hydroxylated (101) surface of α-cristobalite SiO2, 4.9 OH nm⁻², all single silanols, reaction O-Zr(NMe2)3* → O-ZrH(NMe2)2* + MeN=CH2 (β-hydride elimination; following O-H* + Zr(NMe2)4 → O-Zr(NMe2)3* + HNMe2; the grafted Zr is bonded to one O and one OH of the surface), 1.63 nm² cell
functional: r2SCAN+rVV10
Bader partial charge of the reacting zirconium atom at the transition state: 2.46 e
Bader partial charge of the reacting nitrogen atom at the transition state: -1.31 e
Bader partial charge of the reacting carbon atom at the transition state: 0.69 e
Bader partial charge of the reacting hydrogen atom at the transition state: -0.50 e